Relaxed structures from a DFT study of H on Sb's site in Al2SbAs (P-4m2)

They can include metastable forms and reference structures, such as a clean host or a free molecule. Learned potentials proposed many of the starting structures, and made any amorphous part.

A periodic cell (Al24As12HSb11, charge +2), relaxed in r2SCAN+rVV10:
48
Lattice="-4.1789 -8.3578 -5.9181 4.1789 -8.3578 5.9181 -8.3578 4.1789 5.9181" pbc="T T T"
H -4.165 -8.354 -4.719
Al -4.168 -6.531 -4.207
As -2.079 -10.414 -2.915
As -6.281 -6.302 -2.934
Al -2.081 -12.546 -1.594
Al -6.299 -4.181 -1.609
Al -2.137 -4.167 -1.575
Al -6.31 -8.355 -1.544
Al -2.052 -8.345 -1.541
Sb -4.168 -12.524 -0.016
Sb 0.032 -8.356 0.046
Sb -4.182 -8.336 -0.002
Sb -8.42 -4.188 0.043
Sb -4.229 -4.189 0.02
Sb -0.029 -3.904 0.004
Al -0.018 -10.581 1.518
Al -0.024 -6.142 1.522
Al -4.14 -10.432 1.557
Al -8.379 -6.294 1.623
Al -4.196 -6.277 1.615
Al -8.366 -2.05 1.584
Al -4.198 -2.113 1.617
Al -0.001 -1.797 1.708
As -2.064 -10.474 2.93
As -6.281 -10.413 2.882
As -2.068 -6.255 2.923
As -6.291 -6.277 2.967
As -10.419 -2.1 2.992
As -6.297 -2.071 2.96
As -2.108 -2.036 2.97
Al 1.739 -8.38 3.928
Al -5.922 -12.543 3.983
Al -2 -8.361 4.249
Al -6.24 -8.366 4.314
Al -6.295 -4.177 4.292
Al -2.048 -4.169 4.269
Al -6.301 0.01 4.323
Sb -4.162 -4.168 5.824
Sb -8.333 -8.626 5.902
Sb -4.103 -8.375 5.851
Sb 0.095 -8.382 5.931
Sb -4.227 0.014 5.927
Al -4.156 -6.257 7.384
Al -4.18 -2.117 7.426
Al 0.052 -6.254 7.468
As -6.242 -6.353 8.76
As -2.092 -6.32 8.787
As -6.26 -2.035 8.788

A periodic cell (Al24As12HSb11), relaxed in r2SCAN+rVV10:
48
Lattice="-4.1789 -8.3578 -5.9181 4.1789 -8.3578 5.9181 -8.3578 4.1789 5.9181" pbc="T T T"
H -4.154 -8.338 -4.509
Al -4.157 -6.515 -4.162
As -2.048 -10.42 -2.895
As -6.295 -6.284 -2.925
Al -2.014 -12.575 -1.594
Al -6.456 -4.173 -1.572
Al -2.146 -4.137 -1.567
Al -6.31 -8.344 -1.548
Al -2.04 -8.347 -1.517
Sb -8.755 -4.179 -0.113
Sb -4.117 -12.542 -0.012
Sb -4.185 -8.359 0.022
Sb -4.3 -4.169 0.006
Sb -0.025 -3.942 0.037
Al -8.403 -6.215 1.539
Al -8.398 -2.112 1.51
Al 0.052 -10.55 1.588
Al -4.158 -10.467 1.598
Al -4.176 -6.261 1.608
Al 0.057 -6.176 1.593
Al -4.168 -2.033 1.552
Al 0.014 -1.809 1.742
As -6.294 -10.472 2.895
As -2.045 -10.473 2.947
As -6.303 -6.266 2.926
As -2.036 -6.257 2.939
As -6.303 -2.073 2.894
As -10.399 -2.09 3.025
As -2.109 -2.049 2.986
Al -6.901 -12.559 4.193
Al 2.76 -8.379 4.215
Al -6.352 0.035 4.246
Al -6.219 -8.399 4.253
Al -1.838 -8.366 4.287
Al -6.257 -4.165 4.272
Al -2.035 -4.177 4.312
Sb -4.041 -8.405 5.781
Sb 0.414 -8.362 5.806
Sb -8.266 -8.593 5.942
Sb -4.161 -4.176 5.866
Sb -4.264 0.045 5.866
Sb -8.294 -4.177 5.962
Al -4.163 -6.344 7.387
Al -4.168 -2.041 7.419
Al 0.032 -6.312 7.454
As -6.196 -6.299 8.832
As -2.112 -6.28 8.774
As -6.191 -2.084 8.845

A periodic cell (Al24As12HSb11, charge -2), relaxed in r2SCAN+rVV10 with forces of up to 0.11 eV/Å left:
48
Lattice="-4.1789 -8.3578 -5.9181 4.1789 -8.3578 5.9181 -8.3578 4.1789 5.9181" pbc="T T T"
Al -4.114 -6.856 -4.261
As -2.15 -10.388 -2.96
As -6.263 -6.256 -2.953
As -2.047 -6.274 -2.884
Al -2.001 -12.513 -1.601
Al -6.323 -8.312 -1.569
Al -6.424 -4.167 -1.579
Al -2.009 -8.366 -1.538
Al -2.058 -4.178 -1.516
Sb -8.692 -4.154 -0.09
Sb -4.126 -12.501 -0.002
Sb -8.417 -8.298 0.004
Sb -4.176 -8.319 0.005
Sb -4.27 -4.126 0.012
H -1.149 -1.115 0.021
Sb 0.055 -12.801 0.102
Sb 0.065 -8.366 0.101
Sb 0.025 -3.937 0.142
Al -0.161 -1.354 1.425
Al 0.083 -10.568 1.641
Al -4.164 -10.416 1.603
Al -8.441 -6.186 1.599
Al -4.183 -6.223 1.607
Al -8.399 -2.099 1.563
Al -4.197 -1.977 1.572
Al 0.116 -6.173 1.661
As -6.274 -10.424 2.943
As -2.048 -6.217 2.948
As -6.303 -2.055 2.94
As -2.112 -1.998 2.945
As -2.054 -10.434 2.966
As -6.302 -6.235 2.955
Al -6.891 -12.496 4.288
Al -6.28 -8.355 4.317
Al -1.937 -8.318 4.317
Al -6.256 -4.145 4.327
Al -2.038 -4.104 4.299
Al -6.351 0.046 4.316
Al 2.817 -8.525 4.518
Sb -4.103 -8.364 5.845
Sb 0.26 -8.294 5.82
Sb -4.141 -4.14 5.912
Al -4.151 -6.3 7.466
Al 0.012 -6.271 7.498
Al -4.184 -2.021 7.508
As -6.173 -6.301 8.919
As -2.099 -6.245 8.853
As -6.164 -2.135 8.991

A periodic cell (Al24As12HSb11, charge -1, atomic moments summing to 0.3 μB), relaxed in r2SCAN+rVV10 with forces of up to 0.11 eV/Å left:
48
Lattice="-4.1789 -8.3578 -5.9181 4.1789 -8.3578 5.9181 -8.3578 4.1789 5.9181" pbc="T T T"
H -4.169 -8.108 -4.47
Al -4.167 -6.457 -4.115
As -2.115 -10.413 -2.962
As -6.313 -6.228 -2.883
As -2.035 -6.248 -2.868
Al -2.037 -12.543 -1.619
Al -6.295 -8.347 -1.581
Al -2.046 -8.37 -1.55
Al -2.1 -4.158 -1.535
Al -6.474 -4.143 -1.528
Sb -8.766 -4.17 -0.081
Sb -4.126 -12.529 -0.001
Sb -4.182 -8.352 0.018
Sb -4.282 -4.16 0.01
Sb -0.009 -4.078 0.073
Al 0.032 -1.714 1.444
Al -8.403 -2.103 1.539
Al 0.055 -10.577 1.61
Al -4.173 -10.452 1.619
Al -4.172 -6.257 1.611
Al 0.063 -6.264 1.595
Al -8.419 -6.224 1.552
Al -4.139 -2.031 1.567
As -6.302 -10.496 2.94
As -6.302 -6.279 2.93
As -6.285 -2.096 2.893
As -2.027 -2.027 2.909
As -2.052 -10.457 2.968
As -2.035 -6.251 2.95
Al -6.948 -12.614 4.253
Al -6.233 -8.407 4.27
Al 2.797 -8.414 4.264
Al -1.851 -8.35 4.313
Al -6.256 -4.183 4.285
Al -2.02 -4.13 4.28
Al -6.36 -0.014 4.269
Sb -4.056 -8.395 5.808
Sb 0.407 -8.347 5.826
Sb -8.291 -8.576 5.948
Sb -4.144 -4.165 5.869
Sb -4.244 0.029 5.866
Sb -8.307 -4.248 5.956
Al -4.162 -6.325 7.414
Al 0.031 -6.295 7.482
Al -4.175 -2.045 7.454
As -2.115 -6.307 8.809
As -6.19 -6.309 8.863
As -6.2 -2.102 8.882

A periodic cell (Al24As12HSb11, charge +1, atomic moments summing to 0.3 μB), relaxed in r2SCAN+rVV10:
48
Lattice="-4.1789 -8.3578 -5.9181 4.1789 -8.3578 5.9181 -8.3578 4.1789 5.9181" pbc="T T T"
H -4.158 -8.343 -4.605
Al -4.166 -6.528 -4.204
As -2.069 -10.416 -2.918
As -6.287 -6.293 -2.942
As -2.06 -6.282 -2.919
Al -2.046 -12.552 -1.597
Al -6.314 -8.35 -1.558
Al -6.381 -4.18 -1.6
Al -2.14 -4.165 -1.576
Al -2.052 -8.351 -1.534
Sb -4.147 -12.537 -0.027
Sb -4.192 -8.35 0.001
Sb -8.591 -4.18 -0.048
Sb -4.268 -4.176 0
Sb -0.031 -3.936 0.019
Al -8.386 -2.081 1.542
Al 0.013 -10.553 1.552
Al -4.151 -10.456 1.566
Al -8.393 -6.252 1.57
Al -4.191 -6.267 1.596
Al 0.009 -6.172 1.558
Al -4.187 -2.072 1.575
Al 0.004 -1.805 1.709
As -2.061 -10.475 2.931
As -6.29 -10.433 2.872
As -6.299 -6.27 2.936
As -2.062 -6.253 2.925
As -6.303 -2.077 2.918
As -2.11 -2.043 2.966
Al -6.453 -12.553 4.125
Al 2.257 -8.375 4.122
Al -6.24 -8.379 4.274
Al -1.934 -8.363 4.255
Al -6.276 -4.172 4.277
Al -2.052 -4.17 4.286
Al -6.336 0.016 4.276
Sb -4.082 -8.393 5.804
Sb -4.167 -4.174 5.849
Sb -8.302 -8.598 5.923
Sb 0.226 -8.365 5.865
Sb -4.251 0.034 5.881
Sb -8.314 -4.177 5.95
Al -4.167 -6.31 7.38
Al -4.177 -2.068 7.413
Al 0.038 -6.274 7.462
As -6.221 -6.333 8.796
As -2.111 -6.312 8.768
As -6.225 -2.05 8.812

A periodic cell (Al24As12HSb11, charge -1, atomic moments summing to 0.3 μB), relaxed in r2SCAN+rVV10:
48
Lattice="-4.1789 -8.3578 -5.9181 4.1789 -8.3578 5.9181 -8.3578 4.1789 5.9181" pbc="T T T"
Al -4.11 -6.894 -4.23
As -2.045 -10.396 -2.871
As -6.23 -6.286 -2.907
As -2.035 -6.28 -2.877
Al -2.029 -12.537 -1.547
Al -6.299 -8.337 -1.516
Al -2.022 -8.342 -1.487
Al -6.301 -4.194 -1.542
Al -2.075 -4.155 -1.536
Sb -8.462 -4.175 0.009
Sb 0.037 -12.875 0.101
Sb -4.133 -12.533 0.051
Sb -4.176 -8.371 0.076
Sb -8.381 -8.315 0.069
Sb 0.054 -8.345 0.114
Sb -4.194 -4.17 0.063
Sb -0.008 -3.804 0.101
Al 0.005 -10.601 1.586
Al 0.006 -6.087 1.581
Al -8.324 -2.108 1.637
Al 0.106 -1.381 1.635
Al -4.194 -10.472 1.684
Al -4.168 -6.268 1.66
Al -8.337 -6.216 1.665
Al -4.125 -2.056 1.652
As -2.056 -10.467 3
As -6.253 -6.28 3.046
As -2.046 -6.234 2.996
As -6.242 -2.064 3.018
As -2.023 -2.013 2.984
As -6.298 -10.511 3.062
Al 2.292 -8.354 4.19
Al -1.929 -8.352 4.341
Al -2.028 -4.121 4.337
Al -6.248 -8.406 4.389
Al -6.243 -4.165 4.378
Al -6.309 0.043 4.382
Al -6.628 -12.58 4.527
Sb -4.067 -8.386 5.916
Sb 0.229 -8.34 5.928
Sb -4.128 -4.159 5.95
Al -4.136 -6.297 7.506
Al -4.156 -2.057 7.543
Al 0.035 -6.262 7.58
As -6.258 -6.316 8.839
As -2.095 -6.243 8.93
As -6.271 -2.032 8.855
H -4.41 -4.183 10.497

A periodic cell (Al24As12HSb11, charge -2), relaxed in r2SCAN+rVV10:
48
Lattice="-4.1789 -8.3578 -5.9181 4.1789 -8.3578 5.9181 -8.3578 4.1789 5.9181" pbc="T T T"
Al -4.237 -6.839 -4.295
As -2.095 -10.356 -2.934
As -2.114 -6.252 -2.939
As -6.307 -6.226 -2.929
Al -2.053 -12.475 -1.58
Al -6.36 -8.307 -1.575
Al -6.411 -4.126 -1.566
Al -2.141 -4.146 -1.579
Al -2.075 -8.31 -1.539
Sb -8.642 -4.103 -0.096
Sb -4.176 -12.485 0.019
Sb -4.232 -8.328 0.031
H -11.376 -5.321 0.006
Sb -4.281 -4.123 0.022
Sb 0.017 -12.781 0.088
Sb 0.007 -8.333 0.073
Sb -0.1 -3.903 0.1
Al 0.154 -1.349 1.408
Al 0.003 -10.539 1.605
Al -4.208 -6.225 1.62
Al -8.403 -6.139 1.58
Al -0.002 -6.132 1.605
Al -8.4 -2.074 1.573
Al -4.158 -1.993 1.607
Al -4.256 -10.421 1.662
As -2.029 -1.965 2.897
As -6.36 -10.511 3.044
As -2.097 -10.403 2.968
As -6.308 -6.24 2.98
As -2.089 -6.199 2.978
As 2.096 -6.203 2.973
As -6.305 -2.047 2.952
Al -6.293 -8.384 4.317
Al -1.921 -8.305 4.336
Al 2.701 -8.292 4.308
Al -6.284 -4.135 4.33
Al -2.067 -4.054 4.288
Al -6.411 0.04 4.337
Al -6.989 -12.699 4.504
Sb -4.107 -8.341 5.855
Sb 0.311 -8.304 5.851
Sb -4.169 -4.108 5.913
Sb -4.276 0.089 5.925
Al -4.2 -6.269 7.463
Al -0.022 -6.254 7.521
Al -4.195 -1.991 7.511
As -2.157 -6.263 8.865
As -6.258 -6.244 8.882

A periodic cell (Al48As24HSb23, charge +2), relaxed in r2SCAN+rVV10:
96
Lattice="0 8.3578 11.8363 8.3578 -12.5367 0 8.3578 12.5367 0" pbc="T T T"
Sb 8.365 -8.638 0.005
Sb 8.364 -4.267 0.001
Sb 4.141 0.001 0.015
Sb 12.591 0.001 0.013
Sb 8.366 8.644 0.003
H 8.365 12.543 1.184
Al 8.365 -6.422 1.556
Al 4.179 -2.115 1.586
Al 8.365 -2.125 1.563
Al 12.55 -2.115 1.586
Al 4.185 2.119 1.586
Al 8.366 2.138 1.556
Al 12.546 2.12 1.584
Al 4.192 6.267 1.575
Al 12.538 6.266 1.574
Al 8.365 6.422 1.55
Al 8.366 -10.74 1.688
Al 8.366 10.75 1.686
As 6.276 -6.298 2.917
As 10.452 -6.3 2.917
As 6.272 -2.08 2.925
As 10.457 -2.082 2.926
As 6.279 2.095 2.926
As 10.451 2.096 2.926
As 6.287 6.298 2.921
As 10.443 6.297 2.921
As 2.111 2.038 2.966
As 14.619 2.036 2.963
As 6.266 10.503 2.966
As 10.464 10.502 2.969
Al 6.264 -4.191 4.257
Al 10.466 -4.192 4.257
Al 6.275 0.008 4.292
Al 10.453 0.008 4.29
Al 2.091 4.167 4.294
Al 6.291 4.196 4.281
Al 10.435 4.196 4.282
Al 14.639 4.167 4.291
Al 6.3 8.37 4.292
Al 10.43 8.369 4.292
Al 2.127 0.002 4.385
Al 14.605 0.002 4.384
Sb 8.366 -4.178 5.828
Sb 4.223 0.022 5.937
Sb 8.365 0.026 5.877
Sb 12.507 0.024 5.935
Sb 4.196 4.149 5.875
Sb 0.006 4.154 5.884
Sb 8.363 4.179 5.896
Sb 12.536 4.153 5.872
Sb 4.192 8.369 5.864
Sb 8.365 8.368 5.906
Sb 12.539 8.37 5.86
Sb 8.366 12.54 5.933
Al 8.365 -6.255 7.405
Al 8.366 -2.098 7.402
Al 4.232 6.262 7.433
Al 12.498 6.265 7.43
Al 4.199 2.105 7.536
Al 8.365 2.095 7.499
Al 12.532 2.107 7.533
Al 8.365 6.271 7.487
Al 4.219 10.444 7.469
Al 8.368 10.444 7.511
Al 12.517 10.441 7.471
Al 8.366 14.634 7.516
As 6.304 -2.061 8.81
As 10.43 -2.06 8.805
As 2.087 6.237 8.785
As 14.641 6.232 8.784
As 6.295 2.08 8.886
As 10.435 2.08 8.885
As 6.275 6.26 8.857
As 10.455 6.261 8.856
As 6.275 10.451 8.871
As 10.459 10.45 8.872
As 6.28 14.656 8.878
As 10.449 14.656 8.88
Al 2.415 8.354 9.918
Al 14.315 8.351 9.915
Al 10.452 -0.01 10.249
Al 2.096 4.201 10.249
Al 6.287 4.173 10.233
Al 10.44 4.174 10.231
Al 6.269 8.353 10.208
Al 10.459 8.352 10.209
Al 6.283 12.554 10.221
Al 10.447 12.553 10.222
Al 6.28 -0.009 10.25
Al 14.632 4.198 10.251
Sb 4.192 4.175 11.817
Sb 12.535 4.175 11.817
Sb 8.362 8.362 11.823
Sb 4.195 12.541 11.811
Sb 12.538 12.541 11.81
Sb 8.365 12.633 11.82

A periodic cell (Al48As24HSb23), relaxed in r2SCAN+rVV10:
96
Lattice="0 8.3578 11.8363 8.3578 -12.5367 0 8.3578 12.5367 0" pbc="T T T"
Sb 8.365 -8.652 0.031
Sb 8.364 -4.263 0.006
Sb 8.364 8.65 0.027
H 8.36 12.536 1.402
Al 4.144 -2.034 1.53
Al 12.58 -2.035 1.531
Al 4.15 2.033 1.522
Al 12.577 2.036 1.522
Al 8.362 2.115 1.548
Al 8.364 -6.426 1.561
Al 8.362 -2.1 1.555
Al 4.189 6.266 1.555
Al 12.54 6.266 1.555
Al 8.365 6.42 1.557
Al 8.362 -10.75 1.742
Al 8.362 10.748 1.739
As 6.27 -6.29 2.92
As 10.457 -6.292 2.918
As 6.247 -2.066 2.892
As 10.476 -2.066 2.892
As 6.249 2.088 2.89
As 10.475 2.088 2.889
As 6.278 6.289 2.925
As 10.451 6.289 2.926
As 2.126 2.032 2.984
As 14.599 2.03 2.985
As 6.25 10.484 2.992
As 10.474 10.485 2.992
Al 6.274 -4.17 4.256
Al 10.453 -4.171 4.256
Al 6.259 0.015 4.271
Al 10.464 0.015 4.271
Al 2.106 4.164 4.292
Al 6.268 4.179 4.279
Al 10.457 4.179 4.278
Al 14.62 4.163 4.291
Al 6.282 8.357 4.315
Al 10.444 8.358 4.314
Al 2.134 -0.009 4.407
Al 14.59 -0.011 4.408
Sb 8.361 0.047 5.83
Sb 0.005 4.131 5.847
Sb 8.364 -4.167 5.853
Sb 4.188 4.174 5.904
Sb 8.363 4.18 5.885
Sb 12.538 4.18 5.903
Sb 4.172 8.363 5.88
Sb 8.365 8.357 5.918
Sb 12.554 8.362 5.878
Sb 4.234 -0.008 5.961
Sb 12.49 -0.005 5.963
Sb 8.363 12.517 5.955
Al 8.364 -6.311 7.407
Al 8.365 -2.033 7.413
Al 4.199 2.099 7.535
Al 8.363 2.093 7.489
Al 12.529 2.104 7.535
Al 4.166 6.283 7.495
Al 8.364 6.269 7.511
Al 12.562 6.285 7.495
Al 4.153 10.416 7.526
Al 8.366 10.421 7.548
Al 12.577 10.415 7.526
Al 8.365 14.631 7.515
As 6.335 -2.116 8.838
As 10.394 -2.117 8.838
As 2.048 6.289 8.817
As 14.68 6.288 8.816
As 6.298 2.078 8.891
As 10.428 2.077 8.89
As 6.257 6.268 8.87
As 10.469 6.268 8.869
As 6.251 10.437 8.887
As 10.479 10.435 8.888
As 6.281 14.654 8.887
As 10.447 14.654 8.888
Al 6.309 -0.051 10.216
Al 10.421 -0.052 10.216
Al 2.069 4.239 10.218
Al 6.275 4.175 10.238
Al 10.452 4.175 10.236
Al 14.657 4.238 10.218
Al 1.444 8.348 10.166
Al 15.284 8.348 10.163
Al 6.264 12.546 10.23
Al 10.464 12.546 10.229
Al 6.132 8.349 10.259
Al 10.597 8.347 10.26
Sb 3.825 8.355 11.704
Sb 12.904 8.356 11.709
Sb 4.168 4.192 11.813
Sb 12.559 4.192 11.813
Sb 8.365 8.361 11.781
Sb 4.161 12.522 11.809
Sb 12.567 12.524 11.805
Sb 8.366 12.627 11.82

A periodic cell (Al48As24HSb23, charge -1, atomic moments summing to 0.3 μB), relaxed in r2SCAN+rVV10:
96
Lattice="0 8.3578 11.8363 8.3578 -12.5367 0 8.3578 12.5367 0" pbc="T T T"
Sb 8.347 -4.285 0.023
Sb 8.351 4.305 0.008
Sb 8.341 -8.75 0.079
Sb 8.346 8.768 0.066
Al 8.339 6.494 1.546
Al 8.383 -11.126 1.591
Al 8.348 -6.478 1.558
Al 8.364 -2.121 1.577
Al 12.578 -2.06 1.591
Al 4.171 -2.043 1.586
Al 4.171 2.057 1.578
Al 8.355 2.14 1.564
Al 12.571 2.069 1.58
Al 4.172 6.27 1.571
Al 12.527 6.279 1.57
Al 8.405 11.158 1.565
As 6.261 -6.303 2.933
As 10.437 -6.301 2.933
As 6.27 -2.077 2.94
As 10.46 -2.073 2.932
As 2.09 2.039 2.939
As 14.641 2.031 2.942
As 6.267 2.106 2.938
As 10.451 2.092 2.918
As 6.263 6.31 2.937
As 10.424 6.31 2.922
As 6.305 10.512 2.932
As 10.443 10.514 2.941
Al 6.265 -4.189 4.283
Al 10.441 -4.185 4.283
Al 6.263 0.016 4.31
Al 10.457 0.015 4.311
Al 2.082 4.136 4.288
Al 14.622 4.132 4.284
Al 6.264 4.206 4.305
Al 10.432 4.195 4.277
Al 6.274 8.414 4.285
Al 10.416 8.407 4.276
Al 2.127 0.01 4.355
Al 14.574 -0.004 4.365
Sb 8.352 -8.374 5.885
Sb 8.352 -4.176 5.881
Sb 8.36 0.019 5.892
Sb 4.168 4.187 5.914
Sb 8.358 4.19 5.905
Sb 12.52 4.165 5.883
Sb 4.177 8.366 5.888
Sb 8.348 8.373 5.908
Sb 12.514 8.371 5.867
Sb 8.355 12.539 5.923
Sb 4.198 0.025 5.95
Sb 12.503 -0.011 5.982
Al 8.354 -6.282 7.469
Al 8.358 -2.076 7.479
Al 4.187 2.113 7.548
Al 8.357 2.098 7.511
Al 12.515 2.107 7.543
Al 4.139 6.295 7.518
Al 8.342 6.284 7.508
Al 12.499 6.271 7.462
Al 12.518 10.445 7.495
Al 8.339 10.452 7.523
Al 8.353 14.631 7.516
Al 4.116 10.408 7.556
As 6.258 -2.068 8.816
As 14.598 6.25 8.791
As 10.379 -2.155 8.923
As 6.287 2.08 8.906
As 10.42 2.069 8.913
As 2.04 6.322 8.886
As 6.25 6.27 8.875
As 10.435 6.267 8.876
As 6.242 10.451 8.884
As 10.439 10.454 8.882
As 6.269 14.658 8.896
As 10.433 14.665 8.9
Al 14.844 8.353 10.09
Al 14.658 4.233 10.249
Al 10.538 8.361 10.248
Al 6.257 12.553 10.243
Al 10.44 12.557 10.24
Al 10.382 -0.058 10.263
Al 6.304 -0.039 10.257
Al 2.032 4.245 10.253
Al 6.261 4.18 10.252
Al 10.433 4.174 10.252
Al 6.241 8.36 10.254
Al 1.715 8.332 10.407
H 8.145 -4.2 10.503
Sb 4.154 4.207 11.829
Sb 12.544 4.199 11.826
Sb 4.073 8.36 11.773
Sb 8.395 8.36 11.82
Sb 12.738 8.357 11.776
Sb 4.155 12.524 11.824
Sb 12.542 12.531 11.825

A periodic cell (Al48As24HSb23, charge +1, atomic moments summing to 0.3 μB), relaxed in r2SCAN+rVV10:
96
Lattice="0 8.3578 11.8363 8.3578 -12.5367 0 8.3578 12.5367 0" pbc="T T T"
Sb 8.353 -8.641 0.047
Sb 8.35 -4.267 0.027
Sb 4.165 -4.174 0.005
Sb 12.536 -4.175 0.001
Sb 8.353 -0.001 0.001
Sb 8.355 4.273 0.016
Sb 8.353 8.643 0.043
H 8.353 12.538 1.324
Al 8.356 -6.422 1.586
Al 4.149 -2.076 1.589
Al 8.352 -2.119 1.587
Al 12.554 -2.078 1.587
Al 4.154 2.077 1.581
Al 8.352 2.127 1.581
Al 12.55 2.077 1.578
Al 4.178 6.266 1.589
Al 12.528 6.267 1.591
Al 8.352 6.421 1.583
Al 8.354 -10.746 1.744
Al 8.35 10.748 1.738
As 6.263 -6.296 2.943
As 10.445 -6.295 2.946
As 6.248 -2.073 2.935
As 10.456 -2.072 2.935
As 6.249 2.09 2.933
As 10.454 2.091 2.932
As 6.268 6.29 2.95
As 10.436 6.291 2.949
As 2.108 2.034 3.007
As 14.597 2.035 3.001
As 6.245 10.495 3.009
As 10.454 10.491 3.008
Al 6.259 -4.182 4.281
Al 10.445 -4.18 4.282
Al 6.254 0.011 4.308
Al 10.447 0.012 4.308
Al 2.089 4.167 4.322
Al 6.271 4.185 4.306
Al 10.435 4.186 4.306
Al 14.618 4.166 4.319
Al 6.28 8.362 4.327
Al 10.424 8.361 4.328
Al 2.119 -0.007 4.425
Al 14.586 -0.003 4.425
Sb 8.352 -4.176 5.867
Sb 8.351 0.04 5.88
Sb 4.186 4.164 5.916
Sb 8.353 4.187 5.918
Sb 12.524 4.169 5.914
Sb 4.17 8.36 5.894
Sb 8.352 8.361 5.937
Sb 12.536 8.362 5.894
Sb 8.352 16.679 5.892
Sb 4.217 0.01 5.979
Sb 12.487 0.007 5.977
Sb 8.353 12.526 5.976
Al 8.352 -6.286 7.434
Al 8.355 -2.065 7.43
Al 8.353 2.098 7.518
Al 4.189 6.273 7.495
Al 8.352 6.273 7.529
Al 12.514 6.276 7.493
Al 4.175 10.423 7.522
Al 12.533 10.425 7.523
Al 8.35 14.633 7.543
Al 4.187 2.105 7.561
Al 12.519 2.106 7.558
Al 8.352 10.428 7.557
As 6.307 -2.077 8.839
As 10.401 -2.076 8.838
As 14.646 6.25 8.822
As 2.056 6.251 8.822
As 6.286 2.078 8.912
As 10.421 2.077 8.911
As 6.254 6.263 8.893
As 10.449 6.263 8.893
As 6.248 10.444 8.904
As 10.457 10.445 8.902
As 10.435 14.649 8.907
As 6.266 14.65 8.91
Al 1.899 8.352 10.112
Al 14.799 8.35 10.109
Al 6.283 -0.027 10.26
Al 10.423 -0.027 10.26
Al 2.068 4.212 10.258
Al 6.266 4.172 10.261
Al 10.433 4.171 10.26
Al 14.636 4.213 10.261
Al 6.195 8.352 10.258
Al 10.505 8.352 10.256
Al 6.266 12.547 10.254
Al 10.442 12.548 10.252
Sb 3.983 8.355 11.802
Sb 12.716 8.352 11.801
Sb 4.169 12.533 11.833
Sb 12.54 12.533 11.833

A periodic cell (Al48As24HSb23, charge -2), relaxed in r2SCAN+rVV10:
96
Lattice="0 8.3578 11.8363 8.3578 -12.5367 0 8.3578 12.5367 0" pbc="T T T"
Sb 8.366 -4.282 0.045
Sb 4.17 -4.161 0.008
Sb 12.572 -4.151 0.007
H 15.493 -1.135 0.041
Sb 4.163 4.165 0.006
Sb 12.566 4.165 0.007
Sb 8.368 4.253 0.02
Sb 8.377 -8.727 0.126
Sb 8.399 8.668 0.104
Al 8.182 11.195 1.417
Al 8.41 -11.102 1.644
Al 8.368 -6.468 1.586
Al 8.336 -2.121 1.601
Al 4.098 -2.035 1.59
Al 12.543 -2 1.565
Al 4.139 2.033 1.575
Al 12.562 2.035 1.577
Al 8.36 2.11 1.598
Al 4.19 6.276 1.586
Al 12.543 6.268 1.589
Al 8.385 6.43 1.567
As 6.227 -2.081 2.937
As 10.443 -2.08 2.94
As 6.249 2.08 2.937
As 6.29 6.297 2.948
As 6.251 10.51 2.947
As 10.355 10.508 2.901
As 6.274 -6.296 2.96
As 10.457 -6.296 2.961
As 2.111 2.032 3.001
As 14.634 2.039 2.959
As 10.462 2.094 2.953
As 10.457 6.299 2.969
Al 6.266 -4.181 4.315
Al 10.443 -4.18 4.31
Al 6.249 0 4.324
Al 10.444 0.005 4.323
Al 2.105 4.135 4.315
Al 14.619 4.129 4.305
Al 6.267 4.186 4.304
Al 10.46 4.193 4.327
Al 6.284 8.411 4.292
Al 10.441 8.434 4.288
Al 2.142 -0.046 4.374
Al 14.574 -0.001 4.368
Sb 8.358 -4.175 5.917
Sb 8.347 0.015 5.901
Sb 4.191 4.158 5.935
Sb 8.357 4.181 5.922
Sb 12.547 4.174 5.949
Sb 4.192 8.36 5.907
Sb 8.364 8.367 5.918
Sb 12.53 8.366 5.921
Sb 8.354 12.517 5.927
Sb 8.36 16.676 5.886
Sb 4.212 -0.041 6.001
Sb 12.502 -0.001 5.976
Al 8.371 -6.316 7.483
Al 8.347 -2.061 7.517
Al 8.355 2.087 7.531
Al 4.167 6.268 7.526
Al 8.363 6.282 7.53
Al 4.155 10.427 7.55
Al 8.363 10.439 7.542
Al 8.363 14.606 7.523
Al 4.202 2.075 7.563
Al 12.527 2.09 7.571
Al 12.575 6.286 7.551
Al 12.623 10.399 7.611
As 10.421 -2.106 8.882
As 6.295 2.051 8.939
As 10.424 2.075 8.929
As 2.072 6.283 8.871
As 6.263 6.262 8.9
As 10.457 6.273 8.903
As 14.687 6.26 8.893
As 6.26 10.43 8.908
As 10.463 10.438 8.902
As 6.284 14.63 8.916
As 10.445 14.638 8.906
As 6.353 -2.206 8.985
Al 1.447 8.371 10.24
Al 6.345 -0.09 10.283
Al 10.391 -0.051 10.275
Al 2.05 4.214 10.258
Al 6.276 4.163 10.273
Al 10.458 4.176 10.274
Al 6.115 8.347 10.29
Al 10.513 8.365 10.297
Al 6.266 12.532 10.262
Al 10.466 12.538 10.258
Al 6.358 16.735 10.28
Al 15.352 8.173 10.435
Sb 3.847 8.356 11.742
Sb 12.761 8.388 11.723
Sb 8.312 8.35 11.832
